1. monoclinic ordered In0.8Al0.1Ga0.1P0.4Sb0.6 (C2): DFT (LDA) (remark: doubtful: it includes the strain energy of another functional's geometry) alloy formation enthalpy from the Imm2 parent compounds In4AlP2Sb3 and In4GaP2Sb3 0.245 meV/atom